{"compound": "inverse perovskite Ca3TlN", "system": "crystal structure from r2SCAN", "method": "DFT (PBEsol)", "ρ₀ × λ, isotropic constant electron mean free path [×10⁻¹⁶ Ω m²]": 17.5}
{"compound": "NaSn2As2", "space_group": "R-3m", "system": "crystal structure from r2SCAN", "method": "LAK", "remark": "without dispersion, so weakly bound layers or chains may lie too far apart", "a-axis ρ₀λ figure of merit in the constant-mean-free-path approximation [×10⁻¹⁶ Ω m²]": 30.8, "c-axis ρ₀λ figure of merit in the constant-mean-free-path approximation [×10⁻¹⁶ Ω m²]": 66.4, "ρλ (constant λ, from direction-averaged σ) [×10⁻¹⁶ Ω m²]": 37.5}
{"compound": "Pd13Tl9", "space_group": "P-3m1", "system": "crystal structure from r2SCAN", "method": "LAK", "a-axis ρ₀λ figure of merit in the constant-mean-free-path approximation [×10⁻¹⁶ Ω m²]": 27.1, "c-axis ρ₀λ figure of merit in the constant-mean-free-path approximation [×10⁻¹⁶ Ω m²]": 25.4, "ρλ (constant λ, from direction-averaged σ) [×10⁻¹⁶ Ω m²]": 26.5}
{"compound": "ZrCuSi", "space_group": "Pnma", "system": "structure optimized with r2SCAN, axes chosen so that c > a > b", "method": "r2SCAN meta-GGA", "a-axis ρ₀λ figure of merit in the constant-mean-free-path approximation [×10⁻¹⁶ Ω m²]": 13.9, "ρ₀λ product along b (constant mean free path approximation) [×10⁻¹⁶ Ω m²]": 24.0, "c-axis ρ₀λ figure of merit in the constant-mean-free-path approximation [×10⁻¹⁶ Ω m²]": 24.5, "ρλ (constant λ, from direction-averaged σ) [×10⁻¹⁶ Ω m²]": 19.4}
{"compound": "Nb2CP", "space_group": "P63/mmc", "system": "r2SCAN structure", "method": "r2SCAN + SOC", "a-axis ρ₀λ figure of merit in the constant-mean-free-path approximation [×10⁻¹⁶ Ω m²]": 13.0, "c-axis ρ₀λ figure of merit in the constant-mean-free-path approximation [×10⁻¹⁶ Ω m²]": 11.7, "ρλ (constant λ, from direction-averaged σ) [×10⁻¹⁶ Ω m²]": 12.5}
{"compound": "LiLaBi2", "space_group": "P4/nmm", "system": "crystal structure from r2SCAN", "method": "r2SCAN + SOC", "remark": "without dispersion, so weakly bound layers or chains may lie too far apart", "a-axis ρ₀λ figure of merit in the constant-mean-free-path approximation [×10⁻¹⁶ Ω m²]": 34.2, "c-axis ρ₀λ figure of merit in the constant-mean-free-path approximation [×10⁻¹⁶ Ω m²]": 276, "ρλ (constant λ, from direction-averaged σ) [×10⁻¹⁶ Ω m²]": 48.3}
{"compound": "hexagonal Laves phase WBe2", "system": "crystal structure from r2SCAN", "method": "r2SCAN meta-GGA", "a-axis ρ₀λ figure of merit in the constant-mean-free-path approximation [×10⁻¹⁶ Ω m²]": 21.2, "c-axis ρ₀λ figure of merit in the constant-mean-free-path approximation [×10⁻¹⁶ Ω m²]": 13.2, "ρλ (constant λ, from direction-averaged σ) [×10⁻¹⁶ Ω m²]": 17.6}
{"compound": "SrAuIn", "space_group": "Pnma", "system": "structure optimized with r2SCAN, axes chosen so that c > a > b", "method": "DFT (PBEsol)", "a-axis ρ₀λ figure of merit in the constant-mean-free-path approximation [×10⁻¹⁶ Ω m²]": 32.2, "ρ₀λ product along b (constant mean free path approximation) [×10⁻¹⁶ Ω m²]": 21.6, "c-axis ρ₀λ figure of merit in the constant-mean-free-path approximation [×10⁻¹⁶ Ω m²]": 22.7, "ρλ (constant λ, from direction-averaged σ) [×10⁻¹⁶ Ω m²]": 24.7}
{"compound": "YPd2Si", "space_group": "Pnma", "system": "r2SCAN-optimized geometry, lattice parameters a > b > c", "method": "LAK", "a-axis ρ₀λ figure of merit in the constant-mean-free-path approximation [×10⁻¹⁶ Ω m²]": 30.4, "ρ₀λ product along b (constant mean free path approximation) [×10⁻¹⁶ Ω m²]": 18.9, "c-axis ρ₀λ figure of merit in the constant-mean-free-path approximation [×10⁻¹⁶ Ω m²]": 52.8, "ρλ (constant λ, from direction-averaged σ) [×10⁻¹⁶ Ω m²]": 28.7}
{"compound": "Hf4CuSi4", "space_group": "C2/m", "system": "relaxed using the r2SCAN functional, b the shortest axis and a the longest", "method": "r2SCAN meta-GGA", "ρλ (constant λ, from direction-averaged σ) [×10⁻¹⁶ Ω m²]": 21.3}
{"compound": "LuNi2Si2", "space_group": "I4/mmm", "method": "DFT (PBEsol)", "remark": "not checked against measurements", "a-axis ρ₀λ figure of merit in the constant-mean-free-path approximation [×10⁻¹⁶ Ω m²]": 11.3, "c-axis ρ₀λ figure of merit in the constant-mean-free-path approximation [×10⁻¹⁶ Ω m²]": 7.19, "(ρ₀λ)_avg, average over transport directions, constant mean free path [×10⁻¹⁶ Ω m²]": 9.50}
{"compound": "CsCl-type YAu", "system": "crystal structure from r2SCAN", "method": "HSE06 hybrid DFT", "ρ₀ × λ, isotropic constant electron mean free path [×10⁻¹⁶ Ω m²]": 12.0}